According to r2SCAN, Sc4Co2NiGa (No. 166) (remark: metallic, and in good metals electrons carry most of the heat) has a K/μ of 1.54, a longitudinal wave velocity of 5.86 km s⁻¹, a shear wave velocity of 3.46 km s⁻¹, a mean sound speed of 3.83 km s⁻¹, a T_Debye of 447 K and a theoretical minimum κL of 1.1 W/m·K.

According to r2SCAN+U, NaDyNiWO6 (No. 4) has a K/μ of 2.10, a longitudinal wave velocity of 5.68 km s⁻¹, a shear wave velocity of 3.07 km s⁻¹, a mean sound speed of 3.42 km s⁻¹, a T_Debye of 454 K and a theoretical minimum κL of 1.3 W/m·K.

At the r2SCAN level, Mo3Mn3B4 (No. 38) (remark: metallic, and in good metals electrons carry most of the heat) shows a K/μ of 1.36, a longitudinal wave velocity of 7.86 km s⁻¹, a shear wave velocity of 4.79 km s⁻¹, a mean sound speed of 5.29 km s⁻¹, a T_Debye of 725 K and a theoretical minimum κL of 2.1 W/m·K.

According to r2SCAN, La5Sn3As (No. 193) (remark: metallic, and in good metals electrons carry most of the heat) has a K/μ of 1.83, a longitudinal wave velocity of 3.79 km s⁻¹, a shear wave velocity of 2.13 km s⁻¹, a mean sound speed of 2.37 km s⁻¹, a T_Debye of 221 K and a theoretical minimum κL of 0.44 W/m·K.

At the r2SCAN level, Mg6InSn5 (No. 71) (remark: metallic, and in good metals electrons carry most of the heat) shows a K/μ of 3.76, a longitudinal wave velocity of 3.67 km s⁻¹, a shear wave velocity of 1.63 km s⁻¹, a mean sound speed of 1.83 km s⁻¹, a T_Debye of 191 K and a theoretical minimum κL of 0.47 W/m·K.

According to r2SCAN+rVV10, Bi4As3Se (No. 6) (remark: metallic, and in good metals electrons carry most of the heat) has a K/μ of 2.74, a longitudinal wave velocity of 2.85 km s⁻¹, a shear wave velocity of 1.41 km s⁻¹, a mean sound speed of 1.59 km s⁻¹, a T_Debye of 156 K and a theoretical minimum κL of 0.35 W/m·K.

At the r2SCAN level, AgZn2GaS4 (No. 121) shows a K/μ of 2.64, a longitudinal wave velocity of 5.04 km s⁻¹, a shear wave velocity of 2.53 km s⁻¹, a mean sound speed of 2.83 km s⁻¹, a T_Debye of 308 K and a theoretical minimum κL of 0.75 W/m·K.

According to r2SCAN, La2MgSnN (No. 123) (remark: metallic, and in good metals electrons carry most of the heat) has a K/μ of 1.60, a longitudinal wave velocity of 4.75 km s⁻¹, a shear wave velocity of 2.78 km s⁻¹, a mean sound speed of 3.08 km s⁻¹, a T_Debye of 318 K and a theoretical minimum κL of 0.69 W/m·K.